First-principles data

HSE06 on r²SCAN geometries predicts that a metal with a share of the trapped electrons at an O vacancy (charge 0) in glassy InGaZnO$_4$ (remark: such values missed their lab check; a learned potential made the glass; some sites may ionize in a larger cell; some sites include a lasting rearrangement of the glass) has a size of the quadrupole coupling C_Q of ⁶⁷Zn (mean over the 3 sites where it's bonded to 4 O) of 12.7 MHz, a gallium-71 quadrupolar coupling magnitude C_Q averaged across 38 sites where the atom is gallium of 19.4 MHz, a smallest magnitude of the ⁷¹Ga quadrupole coupling constant C_Q over 38 sites where the metal is Ga of 7.2 MHz, a largest magnitude of the ⁷¹Ga quadrupole coupling constant C_Q over 38 sites where the metal is Ga of 33.2 MHz, a 1σ spread of the ⁷¹Ga NQCC (C_Q, absolute value) across 38 Ga-occupied sites of 6.8 MHz and a size of the quadrupole coupling C_Q of ⁷¹Ga (mean over the 30 sites where it's bonded to 3 O) of 19.0 MHz.